Relaxed structures from a DFT study of the reaction O-H* + ZrCp(NMe2)3 → O-Zr(C5H5)(NMe2)2* + HNMe2 (first ligand exchange) on chlorinated α-Al2O3(0001), with 5.1 terminal Cl and 5.1 bridging OH per nm²

They can include metastable forms and reference structures, such as a clean host or a free molecule. Learned potentials proposed many of the starting structures, and made any amorphous part.

A slab (Al56C11Cl14H37N3O84Zr), relaxed in r2SCAN+rVV10 with the first 49 atoms held:
206
Lattice="12.5758 0 0 -6.2879 10.891 0 0 0 32.5" pbc="T T F"
Cl 7.958 1.451 6
Cl 3.473 2.996 6
Cl -1.035 4.543 6
Cl 7.07 6.114 6
Cl 2.557 7.667 6
Cl -1.926 9.218 6
Cl 6.163 10.778 6.001
H 1.761 1.189 7.833
H 9.84 2.75 7.829
H 5.354 4.301 7.833
H 0.86 5.86 7.831
H -3.632 7.416 7.831
H 4.453 8.972 7.831
H -0.038 10.528 7.832
Al 7.937 1.525 8.087
Al 3.446 3.079 8.087
Al -1.046 4.635 8.087
Al 7.04 6.192 8.087
Al 2.547 7.748 8.087
Al -1.944 9.303 8.087
Al 6.141 10.86 8.087
O 1.212 1.088 8.631
O 9.296 2.645 8.631
O 4.805 4.2 8.631
O 0.312 5.756 8.629
O -4.177 7.312 8.631
O 3.905 8.868 8.629
O -0.585 10.424 8.63
O 10.987 0.624 8.8
O 3.785 1.535 8.829
O 6.496 2.179 8.801
O -0.706 3.09 8.828
O 2.005 3.735 8.8
O 7.377 4.646 8.828
O -2.487 5.291 8.801
O 2.886 6.202 8.827
O 5.598 6.847 8.8
O -1.605 7.758 8.828
O 1.106 8.403 8.801
O 6.479 9.314 8.828
O -3.385 9.959 8.801
O 1.988 10.87 8.827
Al 5.338 1.126 9.641
Al 0.847 2.682 9.64
Al 8.931 4.238 9.641
Al 4.44 5.794 9.639
Al -0.051 7.349 9.64
Al -4.543 8.906 9.641
Al 3.542 10.462 9.64
Al 2.735 0.52 9.987
Al 10.819 2.077 9.985
Al 6.328 3.632 9.986
Al 1.836 5.188 9.986
Al -2.655 6.744 9.986
Al 5.429 8.299 9.986
Al 0.938 9.855 9.986
O 4.308 0.078 10.88
O 6.746 0.546 10.912
O 9.61 0.964 10.922
O -0.184 1.634 10.879
O 2.255 2.102 10.912
O 5.118 2.52 10.923
O 7.901 3.19 10.878
O 10.34 3.658 10.913
O 0.627 4.076 10.923
O 3.409 4.746 10.879
O 5.848 5.214 10.911
O 8.712 5.632 10.923
O -1.082 6.302 10.88
O 1.357 6.769 10.913
O 4.22 7.188 10.922
O 7.003 7.858 10.879
O -3.134 8.326 10.913
O -0.271 8.743 10.924
O 2.511 9.413 10.879
O 4.95 9.881 10.912
O -4.762 10.299 10.923
Al 12.562 0.003 11.736
Al 8.071 1.559 11.735
Al 3.58 3.115 11.735
Al -0.912 4.671 11.738
Al 7.173 6.226 11.735
Al 2.682 7.783 11.738
Al -1.81 9.338 11.738
Al 5.408 1.029 12.244
Al 0.916 2.586 12.244
Al 9.002 4.142 12.244
Al 4.509 5.697 12.244
Al 0.018 7.253 12.246
Al -4.473 8.808 12.245
Al 3.611 10.364 12.245
O 8.359 0.067 13.057
O 11.225 0.488 13.069
O 1.087 0.955 13.102
O 3.868 1.624 13.055
O 6.733 2.043 13.067
O 9.172 2.511 13.101
O -0.623 3.18 13.06
O 2.241 3.6 13.069
O 4.68 4.066 13.1
O 7.462 4.735 13.056
O -2.25 5.155 13.07
O 0.189 5.622 13.104
O 2.97 6.292 13.059
O 5.834 6.711 13.067
O 8.275 7.178 13.103
O -1.521 7.848 13.061
O 1.344 8.268 13.071
O 3.782 8.734 13.104
O 6.564 9.403 13.057
O -3.148 9.823 13.071
O -0.71 10.29 13.104
Al 2.66 0.513 13.998
Al 10.743 2.069 14.002
Al 6.253 3.623 13.998
Al 1.761 5.181 14.003
Al -2.729 6.736 14.004
Al 5.355 8.29 14.001
Al 0.862 9.848 14
Al 8.139 1.463 14.333
Al 3.649 3.02 14.333
Al -0.843 4.575 14.338
Al 7.243 6.13 14.333
Al 2.751 7.687 14.339
Al -1.74 9.243 14.34
Al -6.232 10.798 14.334
O 9.69 1.05 15.149
O 5.2 2.606 15.149
O 6.984 0.411 15.18
O 2.493 1.967 15.178
O -2.001 3.525 15.185
O 0.709 4.16 15.158
O 6.086 5.078 15.177
O 8.793 5.718 15.156
O 1.593 6.635 15.183
O 4.303 7.271 15.156
O -2.899 8.193 15.187
O -0.187 8.829 15.154
O 5.187 9.746 15.179
O -4.679 10.387 15.154
O 6.873 7.721 15.349
O -0.311 1.497 15.359
O 7.772 3.053 15.352
O 3.283 4.61 15.357
O -1.209 6.168 15.356
O 2.39 9.278 15.369
O -2.103 10.836 15.363
Al 5.544 1.067 15.898
Al 1.051 2.615 15.895
Al 9.129 4.173 15.898
Al 4.646 5.727 15.897
Al 0.152 7.287 15.903
Al -4.347 8.841 15.894
Al 3.749 10.403 15.896
H 11.728 1.38 16.164
H 7.233 2.943 16.156
H 2.741 4.5 16.158
H -1.747 6.059 16.16
H 6.334 7.612 16.153
H 1.839 9.169 16.164
H -2.655 10.732 16.158
Cl 5.566 1.19 17.983
Cl 1.07 2.677 17.984
Cl 9.089 4.242 17.985
Cl 4.659 5.795 17.984
Cl 0.134 7.37 17.987
Cl -4.412 8.912 17.981
Cl 3.797 10.544 17.981
H 2.891 8.025 19.444
H -0.681 4.581 19.532
H -1.832 9.446 19.465
H -1.737 5.849 20.168
H 2.391 6.484 20.155
H -0.26 9.798 20.193
C 2.747 7.488 20.393
C -1.304 9.581 20.421
C -1.084 5.024 20.455
H -3.366 7.905 20.634
H 2.349 10.126 20.663
H 1.326 3.947 20.812
H -1.699 4.247 20.939
H 3.741 7.402 20.863
H -1.745 10.467 20.907
N 1.803 8.172 21.247
N -1.409 8.4 21.248
N -0.022 5.49 21.319
C -2.788 8.086 21.552
C 2.25 9.509 21.569
C 0.858 4.406 21.697
Zr 0.131 7.371 22.145
H -3.291 8.899 22.101
H 3.231 9.51 22.072
H 0.326 3.605 22.235
H -2.86 7.178 22.158
H 1.537 10.015 22.227
H 1.667 4.762 22.34
C 1.061 6.618 24.449
C -1.041 7.513 24.448
C 1.187 8.026 24.419
C -0.111 8.581 24.42
H 2.116 8.577 24.396
H -0.357 9.632 24.396
H -0.739 5.307 24.491
H 1.878 5.911 24.464
C -0.317 6.301 24.47
H -2.116 7.614 24.462

A slab (Al56C11Cl14H37N3O84Zr), relaxed in r2SCAN+rVV10 with the first 49 atoms held:
206
Lattice="12.5758 0 0 -6.2879 10.891 0 0 0 32.5" pbc="T T F"
Cl 7.958 1.451 6
Cl 3.473 2.996 6
Cl -1.035 4.543 6
Cl 7.07 6.114 6
Cl 2.557 7.667 6
Cl -1.926 9.218 6
Cl 6.163 10.778 6.001
H 1.761 1.189 7.833
H 9.84 2.75 7.829
H 5.354 4.301 7.833
H 0.86 5.86 7.831
H -3.632 7.416 7.831
H 4.453 8.972 7.831
H -0.038 10.528 7.832
Al 7.937 1.525 8.087
Al 3.446 3.079 8.087
Al -1.046 4.635 8.087
Al 7.04 6.192 8.087
Al 2.547 7.748 8.087
Al -1.944 9.303 8.087
Al 6.141 10.86 8.087
O 1.212 1.088 8.631
O 9.296 2.645 8.631
O 4.805 4.2 8.631
O 0.312 5.756 8.629
O -4.177 7.312 8.631
O 3.905 8.868 8.629
O -0.585 10.424 8.63
O 10.987 0.624 8.8
O 3.785 1.535 8.829
O 6.496 2.179 8.801
O -0.706 3.09 8.828
O 2.005 3.735 8.8
O 7.377 4.646 8.828
O -2.487 5.291 8.801
O 2.886 6.202 8.827
O 5.598 6.847 8.8
O -1.605 7.758 8.828
O 1.106 8.403 8.801
O 6.479 9.314 8.828
O -3.385 9.959 8.801
O 1.988 10.87 8.827
Al 5.338 1.126 9.641
Al 0.847 2.682 9.64
Al 8.931 4.238 9.641
Al 4.44 5.794 9.639
Al -0.051 7.349 9.64
Al -4.543 8.906 9.641
Al 3.542 10.462 9.64
Al 2.735 0.52 9.986
Al 10.819 2.077 9.985
Al 6.327 3.632 9.986
Al 1.837 5.188 9.986
Al -2.655 6.744 9.986
Al 5.429 8.299 9.986
Al 0.938 9.855 9.986
O 4.308 0.078 10.88
O 6.746 0.546 10.912
O 9.609 0.964 10.922
O -0.184 1.634 10.878
O 2.255 2.102 10.912
O 5.118 2.52 10.923
O 7.9 3.191 10.878
O 10.34 3.659 10.912
O 0.627 4.076 10.923
O 3.41 4.746 10.879
O 5.848 5.213 10.912
O 8.711 5.632 10.924
O -1.082 6.303 10.88
O 1.357 6.77 10.913
O 4.22 7.188 10.922
O 7.003 7.857 10.879
O -3.134 8.325 10.914
O -0.271 8.743 10.925
O 2.511 9.413 10.879
O 4.949 9.881 10.912
O -4.762 10.299 10.922
Al 12.563 0.003 11.735
Al 8.071 1.56 11.734
Al 3.579 3.115 11.736
Al -0.912 4.672 11.736
Al 7.172 6.226 11.737
Al 2.682 7.782 11.738
Al -1.81 9.338 11.739
Al 5.407 1.029 12.244
Al 0.916 2.586 12.244
Al 9.001 4.142 12.244
Al 4.51 5.696 12.244
Al 0.018 7.254 12.246
Al -4.473 8.808 12.245
Al 3.611 10.365 12.245
O 8.357 0.066 13.056
O 11.225 0.489 13.067
O 1.087 0.956 13.1
O 3.868 1.624 13.057
O 6.732 2.043 13.067
O 9.171 2.511 13.099
O -0.624 3.18 13.058
O 2.241 3.6 13.068
O 4.681 4.065 13.103
O 7.462 4.736 13.059
O -2.251 5.156 13.071
O 0.189 5.622 13.102
O 2.972 6.292 13.058
O 5.834 6.71 13.068
O 8.275 7.178 13.106
O -1.521 7.847 13.063
O 1.344 8.268 13.074
O 3.782 8.734 13.105
O 6.564 9.403 13.055
O -3.148 9.822 13.07
O -0.71 10.29 13.105
Al 2.659 0.514 13.997
Al 10.742 2.069 14
Al 6.253 3.623 14.001
Al 1.762 5.18 14
Al -2.73 6.736 14.006
Al 5.356 8.291 14
Al 0.861 9.848 14.002
Al 8.137 1.463 14.33
Al 3.649 3.018 14.336
Al -0.843 4.575 14.335
Al 7.243 6.129 14.336
Al 2.753 7.688 14.341
Al -1.742 9.243 14.341
Al -6.233 10.8 14.333
O 9.688 1.052 15.142
O -4.68 10.388 15.147
O 6.983 0.412 15.182
O 2.49 1.968 15.18
O 5.2 2.604 15.157
O -2 3.525 15.182
O 0.708 4.161 15.152
O 6.085 5.078 15.181
O 8.794 5.717 15.162
O 1.595 6.634 15.178
O 4.305 7.271 15.159
O -2.901 8.194 15.191
O -0.187 8.83 15.159
O 5.187 9.745 15.175
O 7.77 3.054 15.348
O 6.874 7.721 15.349
O -0.311 1.495 15.362
O 3.282 4.608 15.354
O -1.21 6.169 15.356
O 2.396 9.279 15.379
O -2.107 10.835 15.358
Al 5.541 1.061 15.9
Al 1.048 2.619 15.898
Al 9.131 4.168 15.896
Al 4.642 5.725 15.897
Al 0.156 7.284 15.899
Al -4.35 8.847 15.894
Al 3.755 10.411 15.897
H 11.733 1.371 16.17
H 7.232 2.945 16.152
H 2.741 4.496 16.157
H -1.752 6.062 16.157
H 6.331 7.619 16.151
H 1.841 9.168 16.172
H -2.655 10.732 16.156
Cl 5.535 1.126 17.99
Cl 1.051 2.723 17.984
Cl 9.095 4.2 17.985
Cl 4.631 5.775 17.986
Cl 0.174 7.34 17.985
Cl -4.442 8.954 17.977
Cl 3.858 10.614 17.973
H -2.674 6.847 19.301
H 2.903 8.21 19.327
H -1.682 9.143 19.446
H 1.824 5.092 19.948
H -0.801 4.65 20.077
H 3.102 6.79 20.354
C -2.677 6.872 20.403
C 2.978 7.87 20.372
H 1.645 10.23 20.375
C -1.668 9.016 20.539
H -3.634 7.326 20.703
H -2.668 5.844 20.764
H 3.902 8.31 20.779
C -0.143 4.779 20.923
C 1.244 5.018 20.855
N -1.56 7.62 20.921
H -2.591 9.469 20.933
H -0.828 9.602 20.923
N 1.825 8.255 21.153
C 1.81 9.699 21.326
H 2.769 10.056 21.732
Zr 0.207 7.165 21.894
H 1.026 10.001 22.025
C 1.733 5.154 22.177
C -0.52 4.765 22.287
H 2.756 5.356 22.459
H -1.519 4.619 22.672
C 0.642 4.989 23.065
H -2.193 8.363 23.588
N -0.116 8.146 23.68
H 0.685 5.036 24.143
H 1.94 8.066 24.108
C -1.375 8.495 24.297
C 0.994 8.328 24.592
H -1.377 9.543 24.632
H 1.075 9.376 24.921
H -1.587 7.877 25.184
H 0.893 7.711 25.499

A slab (Al56C11Cl14H37N3O84Zr), relaxed in r2SCAN+rVV10 with the first 49 atoms held:
206
Lattice="12.5758 0 0 -6.2879 10.891 0 0 0 32.5" pbc="T T F"
Cl 7.958 1.451 6
Cl 3.473 2.996 6
Cl -1.035 4.543 6
Cl 7.07 6.114 6
Cl 2.557 7.667 6
Cl -1.926 9.218 6
Cl 6.163 10.778 6.001
H 1.761 1.189 7.833
H 9.84 2.75 7.829
H 5.354 4.301 7.833
H 0.86 5.86 7.831
H -3.632 7.416 7.831
H 4.453 8.972 7.831
H -0.038 10.528 7.832
Al 7.937 1.525 8.087
Al 3.446 3.079 8.087
Al -1.046 4.635 8.087
Al 7.04 6.192 8.087
Al 2.547 7.748 8.087
Al -1.944 9.303 8.087
Al 6.141 10.86 8.087
O 1.212 1.088 8.631
O 9.296 2.645 8.631
O 4.805 4.2 8.631
O 0.312 5.756 8.629
O -4.177 7.312 8.631
O 3.905 8.868 8.629
O -0.585 10.424 8.63
O 10.987 0.624 8.8
O 3.785 1.535 8.829
O 6.496 2.179 8.801
O -0.706 3.09 8.828
O 2.005 3.735 8.8
O 7.377 4.646 8.828
O -2.487 5.291 8.801
O 2.886 6.202 8.827
O 5.598 6.847 8.8
O -1.605 7.758 8.828
O 1.106 8.403 8.801
O 6.479 9.314 8.828
O -3.385 9.959 8.801
O 1.988 10.87 8.827
Al 5.338 1.126 9.641
Al 0.847 2.682 9.64
Al 8.931 4.238 9.641
Al 4.44 5.794 9.639
Al -0.051 7.349 9.64
Al -4.543 8.906 9.641
Al 3.542 10.462 9.64
Al 2.735 0.52 9.986
Al 10.819 2.076 9.985
Al 6.327 3.632 9.986
Al 1.837 5.188 9.986
Al -2.655 6.744 9.986
Al 5.43 8.299 9.986
Al 0.938 9.855 9.986
O 4.308 0.078 10.88
O 6.746 0.546 10.912
O 9.609 0.964 10.922
O -0.183 1.634 10.879
O 2.255 2.102 10.912
O 5.118 2.52 10.924
O 7.9 3.191 10.879
O 10.339 3.658 10.911
O 0.627 4.076 10.923
O 3.409 4.746 10.88
O 5.848 5.214 10.912
O 8.711 5.632 10.923
O -1.081 6.302 10.879
O 1.358 6.77 10.914
O 4.22 7.188 10.923
O 7.003 7.857 10.879
O -3.134 8.325 10.913
O -0.27 8.743 10.925
O 2.511 9.413 10.88
O 4.949 9.881 10.911
O -4.762 10.299 10.922
Al 12.562 0.003 11.735
Al 8.071 1.56 11.734
Al 3.579 3.115 11.737
Al -0.912 4.671 11.735
Al 7.173 6.227 11.737
Al 2.683 7.783 11.74
Al -1.81 9.338 11.737
Al 5.407 1.03 12.244
Al 0.916 2.585 12.245
Al 9 4.142 12.244
Al 4.509 5.697 12.245
Al 0.019 7.254 12.246
Al -4.472 8.808 12.244
Al 3.611 10.366 12.245
O 8.356 0.067 13.056
O 11.225 0.488 13.066
O 1.089 0.955 13.102
O 3.868 1.624 13.059
O 6.731 2.043 13.069
O 9.17 2.511 13.098
O -0.623 3.178 13.059
O 2.241 3.6 13.069
O 4.68 4.067 13.104
O 7.461 4.736 13.058
O -2.251 5.154 13.067
O 0.19 5.622 13.102
O 2.971 6.294 13.061
O 5.834 6.711 13.069
O 8.274 7.177 13.104
O -1.519 7.848 13.059
O 1.344 8.269 13.076
O 3.781 8.735 13.105
O 6.565 9.403 13.054
O -3.147 9.822 13.069
O -0.71 10.29 13.104
Al 2.66 0.512 14.001
Al 10.742 2.068 14.003
Al 6.252 3.625 14.002
Al 1.761 5.181 14.002
Al -2.729 6.734 14.002
Al 5.355 8.291 13.997
Al 0.861 9.85 14.001
Al 8.136 1.465 14.33
Al 3.647 3.019 14.337
Al -0.844 4.573 14.334
Al 7.242 6.131 14.337
Al 2.753 7.691 14.344
Al -1.74 9.242 14.337
Al -6.23 10.799 14.332
O 9.685 1.051 15.14
O 6.982 0.413 15.184
O 2.49 1.968 15.181
O 5.199 2.606 15.157
O -2.001 3.524 15.183
O 0.708 4.161 15.155
O 6.084 5.08 15.184
O 8.793 5.717 15.156
O 1.595 6.637 15.183
O 4.306 7.275 15.159
O -2.897 8.191 15.183
O -0.185 8.831 15.159
O 5.188 9.743 15.169
O -4.679 10.384 15.152
O 7.77 3.056 15.349
O -1.214 6.166 15.342
O -0.313 1.492 15.362
O 3.282 4.61 15.358
O 6.879 7.722 15.358
O 2.399 9.284 15.389
O -2.108 10.833 15.355
Al 5.537 1.062 15.898
Al 1.045 2.616 15.896
Al 9.13 4.172 15.897
Al 4.641 5.73 15.9
Al 0.147 7.281 15.893
Al -4.339 8.843 15.897
Al 3.763 10.415 15.896
H 11.741 1.357 16.176
H 7.23 2.95 16.151
H 2.737 4.501 16.157
H -1.746 6.059 16.15
H 6.329 7.618 16.154
H 1.833 9.177 16.173
H -2.649 10.724 16.157
Cl 5.502 1.128 17.987
Cl 1.043 2.697 17.985
Cl 9.081 4.232 17.986
Cl 4.617 5.807 17.99
Cl 0.094 7.301 17.977
Cl -4.337 8.936 17.985
Cl 3.954 10.653 17.962
H 2.595 8.258 19.122
H 1.299 10.377 19.557
H -0.956 4.931 19.688
H -1.274 8.362 20.119
C 2.568 8.09 20.211
H 1.377 4.505 20.341
H 2.577 7.007 20.362
H -2.133 9.844 20.546
H -2.965 8.276 20.634
H 3.509 8.501 20.614
C 1.366 10.114 20.625
C -1.16 5.271 20.715
H -1.945 6.029 20.662
N 1.403 8.685 20.815
C -2.007 8.784 20.818
H 2.267 10.616 21.019
H 0.494 10.548 21.125
H -1.566 4.406 21.263
N 0.035 5.793 21.342
C 1.076 4.791 21.361
H 0.753 3.87 21.872
H 1.971 5.156 21.871
Zr 0.243 7.669 22.204
N -1.571 8.629 22.196
H -2.635 10.304 22.914
H -3.513 8.772 23
C -2.516 9.226 23.106
H 2.951 6.702 23.508
H 2.507 9.338 23.696
C 2.051 7.165 23.887
C 1.822 8.559 23.996
H -2.198 9.099 24.139
H 0.767 5.421 24.413
C 0.906 6.491 24.374
C 0.534 8.744 24.535
H 0.058 9.696 24.72
C -0.036 7.466 24.764
H -1.02 7.269 25.163

A slab (Al56C11Cl14H37N3O84Zr), relaxed in r2SCAN+rVV10 with the first 49 atoms held:
206
Lattice="12.5758 0 0 -6.2879 10.891 0 0 0 32.5" pbc="T T F"
Cl 7.958 1.451 6
Cl 3.473 2.996 6
Cl -1.035 4.543 6
Cl 7.07 6.114 6
Cl 2.557 7.667 6
Cl -1.926 9.218 6
Cl 6.163 10.778 6.001
H 1.761 1.189 7.833
H 9.84 2.75 7.829
H 5.354 4.301 7.833
H 0.86 5.86 7.831
H -3.632 7.416 7.831
H 4.453 8.972 7.831
H -0.038 10.528 7.832
Al 7.937 1.525 8.087
Al 3.446 3.079 8.087
Al -1.046 4.635 8.087
Al 7.04 6.192 8.087
Al 2.547 7.748 8.087
Al -1.944 9.303 8.087
Al 6.141 10.86 8.087
O 1.212 1.088 8.631
O 9.296 2.645 8.631
O 4.805 4.2 8.631
O 0.312 5.756 8.629
O -4.177 7.312 8.631
O 3.905 8.868 8.629
O -0.585 10.424 8.63
O 10.987 0.624 8.8
O 3.785 1.535 8.829
O 6.496 2.179 8.801
O -0.706 3.09 8.828
O 2.005 3.735 8.8
O 7.378 4.646 8.828
O -2.487 5.291 8.801
O 2.886 6.202 8.827
O 5.598 6.847 8.8
O -1.605 7.758 8.828
O 1.106 8.403 8.801
O 6.479 9.314 8.828
O -3.385 9.958 8.801
O 1.988 10.87 8.827
Al 5.338 1.126 9.641
Al 0.847 2.682 9.64
Al 8.931 4.238 9.641
Al 4.44 5.794 9.639
Al -0.051 7.35 9.64
Al -4.543 8.906 9.64
Al 3.542 10.462 9.64
Al 2.733 0.523 9.989
Al 10.821 2.076 9.987
Al 6.326 3.631 9.986
Al 1.836 5.186 9.986
Al -2.654 6.743 9.986
Al 5.429 8.301 9.985
Al 0.937 9.855 9.982
O 4.303 0.081 10.882
O 6.744 0.544 10.908
O 9.612 0.965 10.922
O -0.182 1.635 10.886
O 2.256 2.103 10.919
O 5.114 2.516 10.925
O 7.903 3.188 10.879
O 10.34 3.658 10.914
O 0.628 4.075 10.927
O 3.408 4.746 10.878
O 5.847 5.214 10.906
O 8.713 5.634 10.919
O -1.081 6.298 10.885
O 1.353 6.766 10.906
O 4.219 7.188 10.917
O 7.001 7.863 10.879
O -3.136 8.329 10.913
O -0.273 8.744 10.917
O 2.512 9.415 10.873
O 4.954 9.885 10.914
O -4.764 10.3 10.928
Al 12.564 0.007 11.746
Al 8.069 1.554 11.73
Al 3.577 3.12 11.745
Al -0.908 4.664 11.749
Al 7.171 6.228 11.723
Al 2.679 7.781 11.724
Al -1.809 9.34 11.729
Al 5.398 1.034 12.243
Al 9.007 4.135 12.242
Al 4.503 5.698 12.243
Al 0.019 7.24 12.243
Al -4.475 8.82 12.247
Al 3.617 10.367 12.238
Al 0.918 2.588 12.262
O 8.368 0.073 13.05
O 7.469 4.736 13.044
O 2.959 6.291 13.049
O -1.523 7.85 13.046
O 1.338 8.264 13.049
O 11.223 0.489 13.077
O 1.096 0.953 13.115
O 3.864 1.626 13.083
O 6.733 2.04 13.059
O 9.185 2.509 13.115
O -0.63 3.189 13.06
O 2.238 3.598 13.085
O 4.684 4.057 13.082
O -2.252 5.152 13.075
O 0.192 5.617 13.126
O 5.832 6.714 13.058
O 8.275 7.183 13.094
O 3.784 8.741 13.091
O 6.566 9.412 13.08
O -3.153 9.832 13.084
O -0.711 10.293 13.091
Al 2.653 0.537 14.037
Al 10.768 2.072 14.02
Al 6.25 3.62 13.977
Al 1.766 5.162 14.049
Al -2.726 6.737 13.976
Al 5.349 8.303 14.006
Al 0.865 9.845 13.977
Al 8.154 1.461 14.325
Al 7.24 6.132 14.307
Al 2.735 7.68 14.306
Al -1.746 9.251 14.317
Al 3.639 3.036 14.354
Al -0.833 4.563 14.36
Al -6.232 10.828 14.355
O 6.093 5.071 15.146
O 4.281 7.298 15.13
O -0.197 8.839 15.13
O 6.993 0.41 15.161
O 9.698 1.054 15.192
O 2.489 2.002 15.248
O 5.202 2.612 15.163
O -2.015 3.538 15.217
O 0.689 4.133 15.202
O 8.792 5.737 15.151
O 1.584 6.647 15.192
O -2.889 8.19 15.173
O 5.183 9.773 15.216
O -4.682 10.374 15.197
O -0.291 1.566 15.308
O 7.758 3.05 15.315
O 3.326 4.657 15.297
O 6.85 7.707 15.333
O 2.354 9.278 15.28
O -1.212 6.177 15.359
O -2.095 10.842 15.361
Al 5.562 1.065 15.872
Al 9.089 4.18 15.866
Al 4.67 5.765 15.856
Al 0.139 7.305 15.881
Al -4.354 8.791 15.873
Al 3.699 10.371 15.889
H 11.703 1.411 16.067
Al 1.113 2.676 16.149
H 7.217 2.956 16.119
H -1.814 6.126 16.119
H 1.833 9.176 16.098
H 2.821 4.515 16.166
H 6.372 7.524 16.17
H -2.639 10.725 16.158
H 2.289 0.252 17.292
H 6.181 10.873 17.308
Cl 2.088 4.34 17.802
H 11.444 1.313 17.946
H 3.047 1.731 17.906
N 0.927 1.772 17.883
Cl 5.104 6.162 17.887
C -0.165 0.806 18.031
C 2.209 1.048 18.035
Cl 5.708 1.129 17.975
Cl 8.838 4.182 17.954
Cl 0.033 7.537 17.967
Cl -4.398 8.563 17.971
Cl 3.294 10.17 17.96
H -0.944 4.725 18.492
H -0.152 0.324 19.009
H 2.273 0.559 19.012
C -0.791 4.445 19.522
H 4.461 3.902 19.569
H 10.587 2.574 19.725
H 3.682 2.335 19.767
Zr 1.145 2.965 20.063
C -1.333 3.307 20.171
C 3.941 3.263 20.292
H 0.552 6.052 20.252
C -0.015 5.158 20.459
H 3.597 5.844 20.728
N 2.767 3.913 20.849
H 11.675 0.626 20.953
N 1.143 1.159 21.1
H 4.652 2.97 21.078
H 6.5 10.151 21.069
C 0.027 0.288 21.415
H -3.682 10.547 21.405
C -0.887 3.321 21.51
C 3.137 5.168 21.462
H 3.181 1.313 21.648
C -0.066 4.456 21.685
C 2.326 0.654 21.778
H 2.271 5.67 21.889
H -1.112 2.586 22.265
H 3.869 5.01 22.266
H 12.436 0.232 22.502
H 0.44 4.724 22.6
H 2.147 0.556 22.859
